Ca on Hf's site next to Zr on Hf's site in monoclinic HfO2 (P21/c) (charge -1, spin 1/2, about C1 symmetry, nucleus: Ca with 7 O at 2.20 to 2.39 Å, part of the defect, 2.36 Å from the atom with the most spin) was studied in DD-PBE0 on HSE06 geometries (remark: this charge is never the stable one), where its ⁴³Ca nuclear quadrupole coupling constant equals -3.93 MHz and its spin density integrated over the atom's Voronoi cell equals 0.014 electrons.